Computed values

α-cristobalite SiO2(101) with 4.9 single silanols per nm², etch step (*O)Si(OH)3 + H2O(g) → *OH + Si(OH)4(g) (H2O breaking the last Si-O back bond; once the site has reacted with 2 H2O), 1.63 nm² cell by transition-state theory on RPBE//r²SCAN+rVV10 (remark: r2SCAN+rVV10 missed its lab check on barriers; a higher saddle may lie on the way) -> log10 of the rate of crossing the barrier in s⁻¹ (from the gas at 1 Torr, per free site, 25 °C) -19.8, log10 of the rate of crossing the barrier in s⁻¹ (from the gas at 1 Torr, per free site, 250 °C) -10.5, log10 of the rate of crossing the barrier in s⁻¹ (from the gas at 1 Torr, per free site, 600 °C) -5.5, log10 of the rate constant of crossing the barrier in s⁻¹ (from the adsorbed state, 25 °C) -14.4, log10 of the rate constant of crossing the barrier in s⁻¹ (from the adsorbed state, 250 °C) -2.6, log10 of the rate constant of crossing the barrier in s⁻¹ (from the adsorbed state, 600 °C) 3.6
4H-silicon carbide, H–vacancy defect pair (H_i–V_C), 4H polytype, charge 0, Cs symmetry, local vibrational mode: the 2nd highest of 2 by HSE06 at r²SCAN's lattice (remark: may lie within the host's longitudinal optical band) -> harmonic wavenumber (96-site cell, one k-point) 1005 cm-1
ZnInGaO4 (indium gallium zinc oxide) (#160), interstitial P by DD-RSH-CAM (remark: this charge state isn't settled) -> distance from the P atom to its nearest neighbour, O (charge +5) 1.52 Å, distance from the P atom to its nearest neighbour, O (charge +3) 1.61 Å, distance from the P atom to its nearest neighbour, O (charge +1) 1.63 Å
A-type lanthanum(III) oxide, N–N defect pair (N_O–N_O), most favourable atomic arrangement for each defect charge by DD-r²SCAN (remark: the supercell may bias an open shell's anisotropy; not checked against measurements) -> slope of the formation energy with tensile biaxial strain in the (001) plane (charge +2, Fermi level at the valence band top) -87 meV/%, slope of the formation energy with tensile strain under uniaxial stress along [100] (charge +2, Fermi level at the valence band top, minimum over orientations) -34 meV/%, slope of the formation energy with tensile strain under uniaxial stress along [100] (charge +2, Fermi level at the valence band top, maximum over orientations) -7 meV/%
amorphous In-Ga oxide (In:Ga = 3:1), O atom (bonded to 4 In; 3.38 Å from the defect) at an O vacancy holding two H (charge +2; as one H on metal and a hydroxyl; the missing O was bonded to 2 In and 2 Ga; nearest metals Ga at 2.0 Å, In at 2.2 Å, Ga at 2.2 Å, In at 2.7 Å and Ga at 3.4 Å) by LAK on r²SCAN geometries (remark: such values missed their lab check; a learned potential made the glass) -> quadrupole coupling C_Q of ¹⁷O -1.53 MHz
Ir(CH3C(O)CHC(CH2)O)(CO)2/IrAl(110) (Al/Ir-terminated) by rev-vdW-DF2 -> shortest bond from adsorbate Ir to surface Al 2.43 Å, shortest bond from adsorbate Ir to surface Ir 2.66 Å, shortest bond from adsorbate C to surface Ir 2.04 Å, shortest bond from adsorbate C to surface Al 2.51 Å, shortest bond from adsorbate O to surface Al 1.85 Å, longest C-C bond length within the adsorbate 1.50 Å
bridged organosilica glass (SiCOH) with 25% CH2 and 75% O bridges (simulated as Si32C16O48H32), reaction Si-O + H2 → Si-H + H-O of one molecule with one Si-O bond, site selected for a low-lying product state, Si–O distance 1.62 Å, first shell of 4 O for the attacked Si and 2 Si for the leaving O, Si–O–Si = 162° by r²SCAN on r²SCAN+rVV10 geometries (remark: not checked against measurements; the glass is a bond-switching model) -> energy of the molecule beside the bond before it reacts (relative to the free gas and the empty glass) 0.00 eV
monoclinic hafnium dioxide (#14), substitutional Co impurity at the Hf site, charge +2, spin 3/2, about C1 symmetry, nucleus: O with 1 Co at 1.93 Å and 3 Hf at 2.22 to 2.67 Å, 1.93 Å from the atom with the most spin by r²SCAN on HSE06 geometries (remark: a lower, rearranged state exists; the ground state is unsure) -> quadrupole coupling eQVzz/h of ¹⁷O -4.03 MHz, net spin on the atom (in its Voronoi cell) 0.176 electrons
cyclo[CCH(O)CCHCHCH]_ad → CCHCHCHCCHO_ad on the (111) surface of Mo by r²SCAN+rVV10//rev-vdW-DF2 (remark: not checked against measurements) -> reaction energy (each species adsorbed separately) -0.45 eV
amorphous In-Zn oxide (In:Zn = 2:1), In atom (bonded to 4 O; to 5 O without the defect; 2.44 Å from the defect) at an O vacancy (charge +2; the missing O was bonded to 3 In and 1 Zn; nearest metals Zn at 1.9 Å, In at 2.1 Å, In at 2.4 Å, In at 2.9 Å and In at 3.3 Å) by HSE06 on r²SCAN geometries (remark: such values missed their lab check, which had only other elements; a learned potential made the glass; includes a lasting rearrangement of the glass) -> quadrupole coupling C_Q of ¹¹⁵In -266 MHz
second transition state in the aqueous cleavage of the Si-Si bond of Si(OSiH3)3-SiH3 (a cluster model of silicon under its native oxide) by HF2⁻, 3 further explicit waters, etchant at 1 mol/L, associative path; at this point: Si-Si breaks by ωB97M-V/SMD//B3LYP-D4 -> Si-Si Wiberg bond order (bond to the leaving group) 0.28, intrinsic atomic orbital charge on the central Si 1.87 e, intrinsic atomic orbital charge on the leaving Si -0.16 e
gas-phase dissociative electron attachment e⁻ + Ru(Me-amd) → Ru + Me-amd⁻, Me-amd: N,N'-dimethylacetamidinato by r²SCAN-D4//ωB97X-D3(BJ) (remark: not checked against measurements; a ground state's spin is unsure; an atom's spin-orbit lowering may be too small) -> thermochemical threshold energy at 0 K 1.14 eV
the aqueous reaction CH3C(O)OOH + Ge(OH)3(GeH3) → CH3COOH + Ge(OH)3(OGeH3), undissociated molecules at 1 mol/L in pure water, no explicit solvent by LC-ωPBE-D3(BJ)/SMD//B3LYP-D4 (remark: checked against only a few measurements) -> Gibbs energy of reaction at 25 °C -369.4 kJ/mol
amorphous In-Ga-Zn-O (In:Ga:Zn = 1:1:2), Zn atom (bonded to 4 O at 1.83 to 2.30 Å), defect-free quenched configuration #6 by r²SCAN with semicore states (remark: such values missed their lab check; a learned potential made the glass) -> quadrupole coupling C_Q of ⁶⁷Zn 43.0 MHz
O-precovered Ru(0001) (0.25 ML, hcp sites, 2×2), Sn atom (bonded to 4 N, and to 2 Ru of the surface) of intact adsorbed Sn(NMe2)4, surface concentration Γ = 0.99 nm⁻² by r²SCAN+rVV10 (remark: at best metastable, as a reacted form is lower; a bond of the surface opens) -> shortest bond length Sn-N 2.07 Å, longest bond length Sn-N 2.40 Å, shortest bond length Sn-Ru (to the surface) 2.83 Å, longest bond length Sn-Ru (to the surface) 2.89 Å, height above the adsorbate-free surface's top heavy atom 1.4 Å
wurtzite AlN with Mg on 25% of the cation sites and Hf on 25% of the cation sites, stress-free, one quasi-random Al24Mg12Hf12N48 cell, lowest unconstrained path found for polarization reversal in 48 formula units by r2SCAN (remark: not checked against measurements) -> switching barrier 38.9 meV per formula unit
amorphous In-Ga-Zn-O (In:Ga:Zn = 3:2:1), O atom (bonded to 2 In and 1 Ga at 1.82 to 2.14 Å), defect-free quenched configuration #1 by r2SCAN (remark: such values missed their lab check; a learned potential made the glass) -> quadrupole coupling C_Q of ¹⁷O 5.09 MHz, field-gradient asymmetry η 0.27
isolated neutral Si–Ag atom pair, b = 0 trajectory on the lowest electronic state found, as a function of relative translational energy by scalar-relativistic MP2 (remark: not checked against measurements; less sure, as one determinant describes the pair poorly) -> distance of closest approach (at 300 eV) 0.779 Å
Si(111) whose top-layer Si atoms each carry one Cl, etch step (*Si)SiCl3 → *SiCl + SiCl2(g) (SiCl2 leaving; once the site has reacted with 2 HCl), surface unit cell of 1.15 nm² by HSE06-D3(BJ)//r²SCAN+rVV10 (remark: not checked against measurements; includes the strain of a crowded layer) -> reaction energy (to the adsorbed products, before desorption) 0.13 eV
the reaction MoO2(NH)* → MoO(OH)N* on Mo/N-terminated β-Mo2N(001) by RPBE//rev-vdW-DF2 (remark: this method puts whole depositions too far uphill) -> reaction energy (each species adsorbed separately) 0.31 eV
adsorbed cyclo[CH2CHCHCHCHCH] on the Si-terminated tetragonal MoSi2(112) surface by RPBE//rev-vdW-DF2 (remark: the same calculation in rev-vdW-DF2 missed its lab check) -> formation energy (against CH4(g) and H2(g)) 7.03 eV
S substituting for Co at the (112)[1-10] Σ3 symmetric tilt grain boundary in fluorite-type CoSi2, A = 1.04 nm² per solute by r2SCAN (remark: not checked against measurements; the fracture surfaces are metastable) -> Rice-Wang change in the work of separation per solute atom (negative if embrittling) (solute at its most stable site on either fracture surface) -3.20 eV, change in the work of separation per area (solute at its most stable site on either fracture surface) -0.49 J/m², free-surface segregation energy from a substitutional site in bulk CoSi2 (negative if bound) (solute at its most stable site on either fracture surface) -3.74 eV
gaseous CuCp(PH3), name: (cyclopentadienyl)(phosphine)copper by binary-encounter-Bethe (BEB) theory on Hartree-Fock orbitals with an ωB97M-V threshold (remark: not checked against measurements; Hartree-Fock's electronic state may differ from DFT's) -> total electron-impact ionization cross section at 50 eV 15.7 Å², total electron-impact ionization cross section at 70 eV 17.0 Å², total electron-impact ionization cross section at 100 eV 17.1 Å², total electron-impact ionization cross section at 200 eV 14.4 Å², total electron-impact ionization cross section at 500 eV 9.05 Å², total electron-impact ionization cross section at 1000 eV 5.67 Å²
interstitial fluorine in amorphous gallium zinc oxide (Ga:Zn = 2:1), fluoride site at q = -1, bond lengths F–Ga 1.91 Å and F–Zn 1.96 Å, EF at the CBM, referenced to ½F2 by HSE06 (relaxed in HSE06) (remark: a learned potential made the glass; not checked against measurements; one site in one model) -> formation energy (charge -1) -3.22 eV